Simulation summary

rhombohedral Rh₃IrB₃ [R-3, no. 148] | r2SCAN | unscreened plasma energy of the conduction electrons 3.57 eV | smallest principal Drude plasma energy ħω_p 3.17 eV | fraction of incident sunlight absorbed by an opaque specimen 43 % | T_lum (film thickness 10 nm) 28 % | hyperbolic window width 0.00 eV | mean imaginary part of the interband dielectric function from 800 to 2500 nm 40
tetragonal La₂Pd₄AuSb₃ [P-4m2, no. 115] | r2SCAN | Im ε_inter at ħω = 3 eV 11 | Im ε_inter at ħω = 5 eV 7.2
monoclinic K₅NpO₆ [C2/m, no. 12] | r2SCAN | minimum Np–O interatomic distance 2.02 Å | minimum K–O interatomic distance 2.64 Å
monoclinic Zr₄GeTe₅ [C2/m, no. 12] | r²SCAN+rVV10 | R(450 nm) 32 % | R(550 nm) 39 % | R(633 nm) 41 % | R(650 nm) 42 %
tetragonal Pd₄Ag₃Sb [I4/mmm, no. 139] | r2SCAN | mean imaginary part of the interband dielectric function from 800 to 2500 nm 28
cubic Mn₂CrGe [F-43m, no. 216] | r2SCAN | Im ε_inter at ħω = 3 eV 12 | Im ε_inter at ħω = 5 eV 11
orthorhombic Y₅Zr₃ [Cmmm, no. 65] | r2SCAN | L* 79 | a* 1 | b* value 0.00 | CIELAB chroma C* 1
tetragonal LaAg₂BiO₂S₂ [P4mm, no. 99] | HSE06 | theoretical smallest direct gap 1.65 eV | theoretical energy gap including spin-orbit interaction 1.34 eV | theoretical lowest direct bandgap including spin-orbit interaction 1.44 eV
Y4SiPS2 [P2/m] | r2SCAN | Im ε_inter at ħω = 3 eV 7.5 | Im ε_inter at ħω = 5 eV 6.7
orthorhombic TlIrTeO₆ [Imma, no. 74] | r2SCAN | net magnetization 0.0 Bohr magnetons per atom
monoclinic GeVI₄ [C2/m, no. 12] | r²SCAN+U+rVV10 | Bader volume averaged over Ge sites 18.8 Å3 | Bader volume averaged over V sites 13.6 Å3 | Bader volume averaged over I sites 43.1 Å3
rhombohedral Ag₃In₃SnS₈ [R-3m, no. 166] | HSE06 | theoretical band gap 0.9 eV